Formula  Theory  Remark  Result
melt-quenched amorphous Ta<sub>2</sub>O<sub>5</sub>–GeO<sub>2</sub>–BaO (50.4 mol% Ta<sub>2</sub>O<sub>5</sub>, 36.1 mol% GeO<sub>2</sub>, 13.5 mol% BaO)  r2SCAN+rVV10  a learned potential made the glass  harmonic phonon specific heat at 100 K 0.143 kJ/(kg K); harmonic phonon specific heat at 150 K 0.205 kJ/(kg K); harmonic phonon specific heat at 200 K 0.253 kJ/(kg K); harmonic phonon specific heat at 250 K 0.290 kJ/(kg K); harmonic phonon specific heat at room temperature 0.318 kJ/(kg K); harmonic phonon specific heat at 400 K 0.356 kJ/(kg K)
amorphous C65B28H7 at 1.862 g/cm³  r2SCAN+rVV10  a learned potential made the glass  harmonic phonon specific heat at 500 K 1.48 kJ/(kg K); harmonic phonon specific heat at 600 K 1.65 kJ/(kg K)
a-Fe<sub>64</sub>Mo<sub>13</sub>B<sub>23</sub> (at.%)  r2SCAN meta-GGA  a learned potential made the glass  harmonic phonon specific heat at 100 K 0.216 kJ/(kg K); harmonic phonon specific heat at 150 K 0.306 kJ/(kg K); harmonic phonon specific heat at 200 K 0.361 kJ/(kg K); harmonic phonon specific heat at 250 K 0.396 kJ/(kg K); harmonic phonon specific heat at room temperature 0.419 kJ/(kg K); harmonic phonon specific heat at 400 K 0.446 kJ/(kg K)
melt-quenched amorphous Ge<sub>38</sub>As<sub>19</sub>Se<sub>43</sub> (at.%)  r2SCAN+rVV10  a learned potential made the glass  harmonic phonon specific heat at 100 K 0.223 kJ/(kg K); harmonic phonon specific heat at 150 K 0.270 kJ/(kg K); harmonic phonon specific heat at 200 K 0.293 kJ/(kg K); harmonic phonon specific heat at 250 K 0.305 kJ/(kg K); harmonic phonon specific heat at room temperature 0.312 kJ/(kg K); harmonic phonon specific heat at 400 K 0.319 kJ/(kg K)
amorphous Sn66Si20Mg14 oxide  r2SCAN+rVV10  a learned potential made the glass  harmonic phonon specific heat at 500 K 0.528 kJ/(kg K); harmonic phonon specific heat at 600 K 0.550 kJ/(kg K)
melt-quenched amorphous Ta<sub>2</sub>O<sub>5</sub>–HfO<sub>2</sub> (37.9 mol% Ta<sub>2</sub>O<sub>5</sub>, 62.1 mol% HfO<sub>2</sub>)  r2SCAN+rVV10  a learned potential made the glass  harmonic phonon specific heat at 100 K 0.123 kJ/(kg K); harmonic phonon specific heat at 150 K 0.179 kJ/(kg K); harmonic phonon specific heat at 200 K 0.223 kJ/(kg K); harmonic phonon specific heat at 250 K 0.257 kJ/(kg K); harmonic phonon specific heat at room temperature 0.281 kJ/(kg K); harmonic phonon specific heat at 400 K 0.314 kJ/(kg K)
melt-quenched amorphous As<sub>17</sub>Sb<sub>24</sub>Te<sub>8</sub>Se<sub>51</sub> (at.%)  r2SCAN+rVV10  a learned potential made the glass  harmonic phonon specific heat at 500 K 0.266 kJ/(kg K); harmonic phonon specific heat at 600 K 0.267 kJ/(kg K)
a-Fe<sub>63</sub>Zr<sub>20</sub>P<sub>17</sub> (at.%)  r2SCAN meta-GGA  a learned potential made the glass  harmonic phonon specific heat at 500 K 0.409 kJ/(kg K); harmonic phonon specific heat at 600 K 0.413 kJ/(kg K)
melt-quenched amorphous B<sub>51</sub>H<sub>28</sub>N<sub>21</sub> (ρ = 2.017 g/cm³)  r2SCAN+rVV10  a learned potential made the glass  harmonic phonon specific heat at 100 K 0.188 kJ/(kg K); harmonic phonon specific heat at 150 K 0.385 kJ/(kg K); harmonic phonon specific heat at 200 K 0.612 kJ/(kg K); harmonic phonon specific heat at 250 K 0.845 kJ/(kg K); harmonic phonon specific heat at room temperature 1.07 kJ/(kg K); harmonic phonon specific heat at 400 K 1.44 kJ/(kg K)
amorphous Si80Zr20 oxide  r2SCAN+rVV10  a learned potential made the glass; the cells have voids  harmonic phonon specific heat at 500 K 0.823 kJ/(kg K); harmonic phonon specific heat at 600 K 0.873 kJ/(kg K)
amorphous Ge5Te85Se10  r2SCAN+rVV10  a learned potential made the glass  harmonic phonon specific heat at 500 K 0.206 kJ/(kg K); harmonic phonon specific heat at 600 K 0.206 kJ/(kg K)
melt-quenched amorphous SiO<sub>2</sub>–La<sub>2</sub>O<sub>3</sub>–B<sub>2</sub>O<sub>3</sub> (67.5 mol% SiO<sub>2</sub>, 22.5 mol% La<sub>2</sub>O<sub>3</sub>, 9.9 mol% B<sub>2</sub>O<sub>3</sub>)  r2SCAN+rVV10  a learned potential made the glass  harmonic phonon specific heat at 500 K 0.616 kJ/(kg K); harmonic phonon specific heat at 600 K 0.649 kJ/(kg K)
melt-quenched amorphous As<sub>22</sub>Te<sub>49</sub>S<sub>29</sub> (at.%)  r2SCAN+rVV10  a learned potential made the glass  harmonic phonon specific heat at 100 K 0.202 kJ/(kg K); harmonic phonon specific heat at 150 K 0.235 kJ/(kg K); harmonic phonon specific heat at 200 K 0.252 kJ/(kg K); harmonic phonon specific heat at 250 K 0.262 kJ/(kg K); harmonic phonon specific heat at room temperature 0.268 kJ/(kg K); harmonic phonon specific heat at 400 K 0.274 kJ/(kg K)
melt-quenched amorphous In<sub>2</sub>O<sub>3</sub>–GeO<sub>2</sub>–SnO<sub>2</sub> (47.1 mol% In<sub>2</sub>O<sub>3</sub>, 44.1 mol% GeO<sub>2</sub>, 8.8 mol% SnO<sub>2</sub>)  r2SCAN+rVV10  a learned potential made the glass  harmonic phonon specific heat at 100 K 0.175 kJ/(kg K); harmonic phonon specific heat at 150 K 0.253 kJ/(kg K); harmonic phonon specific heat at 200 K 0.314 kJ/(kg K); harmonic phonon specific heat at 250 K 0.359 kJ/(kg K); harmonic phonon specific heat at room temperature 0.393 kJ/(kg K); harmonic phonon specific heat at 400 K 0.436 kJ/(kg K)
amorphous Si49C40N11 at 2.800 g/cm³  r2SCAN+rVV10  a learned potential made the glass  harmonic phonon specific heat at 500 K 0.998 kJ/(kg K); harmonic phonon specific heat at 600 K 1.06 kJ/(kg K)
amorphous Ga23Se70Te7  r2SCAN+rVV10  a learned potential made the glass  harmonic phonon specific heat at 500 K 0.305 kJ/(kg K); harmonic phonon specific heat at 600 K 0.307 kJ/(kg K)
amorphous La50Zr50 oxynitride with 30% N  r2SCAN+rVV10  a learned potential made the glass  harmonic phonon specific heat at 500 K 0.417 kJ/(kg K); harmonic phonon specific heat at 600 K 0.428 kJ/(kg K)
melt-quenched amorphous ZnO-In<sub>2</sub>O<sub>3</sub>-Ga<sub>2</sub>O<sub>3</sub> (molar ratio 71:15.5:13.5)  r2SCAN+rVV10  a learned potential made the glass  harmonic phonon specific heat at 100 K 0.210 kJ/(kg K); harmonic phonon specific heat at 150 K 0.298 kJ/(kg K); harmonic phonon specific heat at 200 K 0.365 kJ/(kg K); harmonic phonon specific heat at 250 K 0.414 kJ/(kg K); harmonic phonon specific heat at room temperature 0.448 kJ/(kg K); harmonic phonon specific heat at 400 K 0.492 kJ/(kg K)
amorphous Ge15P10Se40Te35  r2SCAN+rVV10  a learned potential made the glass  harmonic phonon specific heat at 100 K 0.196 kJ/(kg K); harmonic phonon specific heat at 150 K 0.230 kJ/(kg K); harmonic phonon specific heat at 200 K 0.247 kJ/(kg K); harmonic phonon specific heat at 250 K 0.256 kJ/(kg K); harmonic phonon specific heat at room temperature 0.262 kJ/(kg K); harmonic phonon specific heat at 400 K 0.268 kJ/(kg K)
melt-quenched amorphous 50.4CaO·27.3Al<sub>2</sub>O<sub>3</sub>·9.2BaO·2.2Y<sub>2</sub>O<sub>3</sub>·4.8B<sub>2</sub>O<sub>3</sub>·6.2MgO  r2SCAN+rVV10  a learned potential made the glass  harmonic phonon specific heat at 500 K 0.803 kJ/(kg K); harmonic phonon specific heat at 600 K 0.836 kJ/(kg K)
melt-quenched amorphous SiO<sub>2</sub>–B<sub>2</sub>O<sub>3</sub>–Li<sub>2</sub>O (88.3 mol% SiO<sub>2</sub>, 6.1 mol% B<sub>2</sub>O<sub>3</sub>, 5.6 mol% Li<sub>2</sub>O)  r2SCAN+rVV10  a learned potential made the glass  harmonic phonon specific heat at 100 K 0.280 kJ/(kg K); harmonic phonon specific heat at 150 K 0.438 kJ/(kg K); harmonic phonon specific heat at 200 K 0.571 kJ/(kg K); harmonic phonon specific heat at 250 K 0.684 kJ/(kg K); harmonic phonon specific heat at room temperature 0.779 kJ/(kg K); harmonic phonon specific heat at 400 K 0.926 kJ/(kg K)
melt-quenched amorphous Mo<sub>70</sub>N<sub>30</sub>  r2SCAN meta-GGA  a learned potential made the glass; some cells are partly ordered  harmonic phonon specific heat at 500 K 0.325 kJ/(kg K); harmonic phonon specific heat at 600 K 0.332 kJ/(kg K)
melt-quenched amorphous H<sub>36</sub>N<sub>21</sub>Si<sub>43</sub> (ρ = 2.066 g/cm³)  r2SCAN+rVV10  a learned potential made the glass  harmonic phonon specific heat at 100 K 0.277 kJ/(kg K); harmonic phonon specific heat at 150 K 0.452 kJ/(kg K); harmonic phonon specific heat at 200 K 0.611 kJ/(kg K); harmonic phonon specific heat at 250 K 0.749 kJ/(kg K); harmonic phonon specific heat at room temperature 0.865 kJ/(kg K); harmonic phonon specific heat at 400 K 1.04 kJ/(kg K)
melt-quenched amorphous Sb<sub>39</sub>Se<sub>27</sub>S<sub>34</sub> (at.%)  r2SCAN+rVV10  a learned potential made the glass  harmonic phonon specific heat at 500 K 0.306 kJ/(kg K); harmonic phonon specific heat at 600 K 0.308 kJ/(kg K)
a-Mo<sub>72</sub>Ti<sub>16</sub>Si<sub>12</sub> (at.%)  r2SCAN meta-GGA  a learned potential made the glass  harmonic phonon specific heat at 500 K 0.302 kJ/(kg K); harmonic phonon specific heat at 600 K 0.305 kJ/(kg K)
a-Zr<sub>45</sub>Ti<sub>20</sub>Mo<sub>6</sub>Si<sub>29</sub> (at.%)  r2SCAN meta-GGA  a learned potential made the glass  harmonic phonon specific heat at 100 K 0.213 kJ/(kg K); harmonic phonon specific heat at 150 K 0.283 kJ/(kg K); harmonic phonon specific heat at 200 K 0.320 kJ/(kg K); harmonic phonon specific heat at 250 K 0.341 kJ/(kg K); harmonic phonon specific heat at room temperature 0.354 kJ/(kg K); harmonic phonon specific heat at 400 K 0.367 kJ/(kg K)
amorphous Y66Zr18Si9Hf7 oxide  r2SCAN+rVV10  a learned potential made the glass  harmonic phonon specific heat at 500 K 0.512 kJ/(kg K); harmonic phonon specific heat at 600 K 0.528 kJ/(kg K)
a-Zr<sub>60</sub>Ta<sub>14</sub>B<sub>26</sub> (at.%)  r2SCAN meta-GGA  a learned potential made the glass  harmonic phonon specific heat at 500 K 0.285 kJ/(kg K); harmonic phonon specific heat at 600 K 0.289 kJ/(kg K)
melt-quenched amorphous Ge<sub>7</sub>Se<sub>68</sub>S<sub>25</sub> (at.%)  r2SCAN+rVV10  a learned potential made the glass  harmonic phonon specific heat at 500 K 0.364 kJ/(kg K); harmonic phonon specific heat at 600 K 0.366 kJ/(kg K)
melt-quenched amorphous Ta<sub>2</sub>O<sub>5</sub>–SiO<sub>2</sub>–Al<sub>2</sub>O<sub>3</sub> (56.1 mol% Ta<sub>2</sub>O<sub>5</sub>, 37.4 mol% SiO<sub>2</sub>, 6.5 mol% Al<sub>2</sub>O<sub>3</sub>)  r2SCAN+rVV10  a learned potential made the glass  harmonic phonon specific heat at 100 K 0.142 kJ/(kg K); harmonic phonon specific heat at 150 K 0.210 kJ/(kg K); harmonic phonon specific heat at 200 K 0.263 kJ/(kg K); harmonic phonon specific heat at 250 K 0.305 kJ/(kg K); harmonic phonon specific heat at room temperature 0.338 kJ/(kg K); harmonic phonon specific heat at 400 K 0.384 kJ/(kg K)
melt-quenched amorphous La<sub>2</sub>O<sub>3</sub>–ZrO<sub>2</sub>–Y<sub>2</sub>O<sub>3</sub>–Ta<sub>2</sub>O<sub>5</sub> (23.7 mol% La<sub>2</sub>O<sub>3</sub>, 47.3 mol% ZrO<sub>2</sub>, 15.3 mol% Y<sub>2</sub>O<sub>3</sub>, 13.7 mol% Ta<sub>2</sub>O<sub>5</sub>)  r2SCAN+rVV10  a learned potential made the glass  harmonic phonon specific heat at 100 K 0.165 kJ/(kg K); harmonic phonon specific heat at 150 K 0.242 kJ/(kg K); harmonic phonon specific heat at 200 K 0.300 kJ/(kg K); harmonic phonon specific heat at 250 K 0.341 kJ/(kg K); harmonic phonon specific heat at room temperature 0.370 kJ/(kg K); harmonic phonon specific heat at 400 K 0.406 kJ/(kg K)
amorphous In14Ge11Te75  r2SCAN+rVV10  a learned potential made the glass  harmonic phonon specific heat at 500 K 0.206 kJ/(kg K); harmonic phonon specific heat at 600 K 0.207 kJ/(kg K)